{"compound": "CsVS2", "space_group": "C2/c", "system": "at 600 K", "method": "r²SCAN+rVV10", "phonon frequency below which 50% of the heat is carried [cm⁻¹]": 87, "phonon frequency below which 90% of the heat is carried [cm⁻¹]": 320}
{"compound": "K3GaO3", "space_group": "C2/m", "system": "at 300 K", "method": "r²SCAN", "phonon frequency below which 50% of the heat is carried [cm⁻¹]": 48, "phonon frequency below which 90% of the heat is carried [cm⁻¹]": 271}